formula	case	method	remark	result
YF3(010)	ligand transfer F* + AlCl(CH3)2 → CH3* + AlFCl(CH3), which hands CH3 to a top Y atom (originally bonded to 8 F), 1.66 nm² cell	transition-state theory on r²SCAN+rVV10	this method missed its lab check on barriers; a higher saddle may lie on the way; a lower path may exist; the products lie above the transition state	log10(rate/s⁻¹) per free site, from the gas at 1 Torr and 350 °C 0.1; base-10 logarithm of the forward rate constant in s⁻¹ at 150 °C, with the adsorbed state as the initial state -4.8; base-10 logarithm of the forward rate constant in s⁻¹ at 250 °C, with the adsorbed state as the initial state -1.5; base-10 logarithm of the forward rate constant in s⁻¹ at 350 °C, with the adsorbed state as the initial state 0.7
acetylacetone (enol) adsorbed on diamond(100)-(2×1), with one H on each dimer atom	coverage 0.99 per nm², intact	r²SCAN+rVV10	-	q_ads (Bader, net) -0.01 e; vacuum level shift upon adsorption -0.15 eV
amorphous Ga-Zn-O with Ga:Zn = 5:1	O atom (of a hydroxyl; neighbours Ga at 1.82 Å (which has 4 O), Ga at 1.97 Å (6 O); H at 0.979 Å; 0.98 Å from the defect) at interstitial H (charge +1; as a hydroxyl; nearest metals Ga at 2.3 Å, Ga at 2.4 Å, Ga at 2.5 Å, Ga at 2.5 Å and Ga at 3.1 Å)	r²SCAN	not checked against measurements; a learned potential made the glass; without the cell's charged background, about 0.2 eV higher per unit of positive charge; with the core hole its sign may differ	initial-state ΔBE(O 1s) vs. the O mean in the defect-free film 0.57 eV; defect-induced initial-state shift in the O 1s binding energy of the same atom 1.00 eV
Pca2₁ HfO₂	in-plane lattice fixed to the polar phase's (001) plane at -3% biaxial strain, most stable orientation of this phase	PBEsol	not checked against measurements	total energy relative to the ferroelectric orthorhombic (Pca2_1) film -64.3 meV per formula unit